Nb_Mo (site 1 of 2) in SrMoN3 (P1, No. 1) (1 out of 6) was studied in GGA-PBEsol (remark: doubtful), where its calculated widest gap near the Fermi level equals 0.378 eV.
Ti_W in WRh6Sn (P4/mmm, No. 123) (1 out of 4) was studied in r²SCAN+D3(BJ), where its density of states within about 0.4 eV of the Fermi level equals 0.652 states/eV per atom.
Within r²SCAN, the ordered BaSe0.5Te0.5 (010) surface (Pmmn, No. 59) (13.5 Å thick layer) is found to have a calculated band gap of 2.0 eV.
Neutral V_Mg (next to 4 Ag and 10 Mg) in Mg6Ag2Ga (P-3m1, No. 164) (36-atom simulation cell) was studied in r²SCAN, where its density of states within about 0.4 eV of the Fermi level equals 0.297 states/eV per atom.
Within LDA, neutral H_i in Sc3SiSe2 (C2/c, No. 15) (36-atom simulation cell, with respect to the elemental phases) (remark: doubtful: it includes the strain energy of another functional's geometry) is found to have a formation energy of 0.0 eV.
Within LDA, Mo_Ti (6-fold site) in Ti2Ni (Fd-3m, No. 227) (1 out of 16) (remark: doubtful: it includes the strain energy of another functional's geometry) is found to have a substitution energy of 0.4 eV.
the Tl2ZnF4 (100) surface (I4/mmm, No. 139) (6.2 Å thick layer) was studied in EV93, where its calculated band gap equals 2.7 eV.
Within r²SCAN, Cd4Hg2Se5Te (P3m1, No. 156) is found to have a lattice constant a of 4.400 Å and a lattice constant c of 21.57 Å.
Within r²SCAN+rVV10, the Zr3Fe2Cu (101) surface (P4/mmm, No. 123) (8.9 Å thick layer) is found to have a density of states within about 0.2 eV of the Fermi level of 0.733 states/eV per atom.
Within HSE12s, a neutral vanadium antisite on the phosphorus site in a sheet of VPO5 (vanadyl phosphate) (28-atom simulation cell) is found to have a calculated widest gap near the Fermi level of 3.633 eV and a calculated gap between filled and empty levels of 3.633 eV.
PbCd3Se2TeS (Fmm2) was studied in GGA-PBEsol, where its electron effective mass equals 0.25 m_e.
ordered Hf0.5Zr1.5C (P-3m1, No. 164) was studied in revTPSS (remark: doubtful: it includes the strain energy of another functional's geometry), where its formation energy equals -0.7 eV/atom.
A (10-11) surface slab of VSn (≈8 Å thick, Sn → Pb substitution at the outermost Sn sites) was studied in r²SCAN (remark: doubtful), where its density of states within about 0.2 eV of the Fermi level equals 0.693 states/eV per atom, its spin polarisation near the Fermi level equals -3.13 % and its largest spin moment on one atom equals 2.326 μB.
Fe5CoPd2Ni2 (P4/mmm, No. 123) was studied in GGA-PBEsol, where its lattice constant a equals 2.597 Å and its lattice constant c equals 17.49 Å.
V substituting for Ti in TiCr2 (Fd-3m) (1 in 8) was studied in HSE06, where its density of states within about 0.4 eV of the Fermi level equals 0.376 states/eV per atom.
A (010) slab of Ba2SiO4 (barium orthosilicate) (P21/m, No. 11) (5.7 Å thick layer) was studied in GGA-PBEsol, where its ionization potential equals 4.5 eV.
Within HSE06, V5Cr (P63/mmc) is found to have a calculated band gap of 0.0 eV.
Within r²SCAN, a (001) surface slab of Hf2PtAu (about 13 Å thick, orientation given in the ordered crystal's axes, with titanium in place of the outermost hafnium) is found to have a magnetic moment of 0.2 μB/atom.
Within HSE06, the Ti3Nb2Ru5 (101) surface (P4/mmm, No. 123) (6.0 Å thick layer) is found to have a density of states within about 0.2 eV of the Fermi level of 0.705 states/eV per atom.
Within HSE06, the PdNiF2 (11-20) surface (R-3m, No. 166) (8.6 Å thick layer) is found to have an ionization potential of 5.0 eV.
Ag_Ti in Ruddlesden-Popper strontium orthotitanate (I4/mmm, No. 139) (1 out of 5) was studied in GGA-PBEsol, where its net spin moment of the cell equals 1 μB and its largest spin moment on one atom equals 0.353 μB.
Sn2Te2Se (R-3m, No. 166) was studied in rVV10, where its bulk modulus equals 38 GPa.
Within GGA-PBEsol, Zr3Zn4In2 (C2/m) is found to have an elastic Debye temperature of 382.4 K.
AgTl2CrCl6 (C2/m, No. 12) was studied in HISS, where its largest spin moment on one atom equals 2.878 μB.
Within HSE06, the LaIr2GeSi (100) surface (I4mm, No. 107) (4.1 Å thick layer) is found to have a calculated band gap of 0.0 eV.
Co6Ni3Cu (Amm2, No. 38) was studied in r²SCAN+rVV10, where its density of states within about 0.4 eV of the Fermi level equals 0.767 states/eV per atom, its spin polarisation near the Fermi level equals -63.94 % and its largest spin moment on one atom equals 1.990 μB.
Within HSE12s, Pd_Pt (site 1 of 3) in Ba2Pt4Ga3Sb (C222, No. 21) (1 out of 12) is found to have a density of states within about 0.4 eV of the Fermi level of 0.329 states/eV per atom.
Sc substituting for In in orthorhombic InS (Pnnm) (1 in 16) was studied in HSE06 (remark: doubtful), where its calculated widest gap near the Fermi level equals 1.043 eV and its calculated gap between filled and empty levels equals 1.043 eV. In the lab, undoped InS (orthorhombic, Pnnm) shows a band gap of 1.9 eV.
the Ba4LaO5 (100) surface (I4, No. 79) (8.5 Å thick layer) was studied in r²SCAN, where its density of states within about 0.2 eV of the Fermi level equals 0.208 states/eV per atom.
Neutral P_Sb (site 1 of 2) in In7P5Sb2 (P1, No. 1) (28-atom simulation cell, with respect to the elemental phases) was studied in HSE06 (remark: doubtful: it includes the strain energy of another functional's geometry), where its formation energy equals -0.2 eV.
Within MACE-MPA-0 (machine-learned potential), La2Rh2Au (Cmmm) is found to have a bulk modulus of 77 GPa.
The (11-20) surface of HfTeH2 (R3m) (5.3 Å film) was studied in HSE06, where its distance between the film's outermost nuclei equals 4.661 Å and its shortest distance between two atoms equals 1.884 Å.